DFT results

| Formula | Symmetry | System | Functional | Remark | γ_surf [J/m^2] |
|---|---|---|---|---|---|
| RhAl3S6 | R-3 | (11-20) surface, 12.0 Å film | mBEEF | doubtful: it includes the strain energy of another functional's geometry | 0.56 |
| HfN2OZr | #107 | (100) face, 8.0 Å film | DFT (r2SCAN) | - | 1.19 |